DFT results

formula, symmetry, theory, elastic stiffness C11 [GPa], elastic stiffness C12 [GPa], elastic stiffness C13 [GPa], elastic stiffness C33 [GPa], elastic stiffness C44 [GPa], elastic stiffness C66 [GPa]
LaNiN, P42/mmc, r2SCAN, 245, 93.7, 78.9, 205, 37.3, 29.3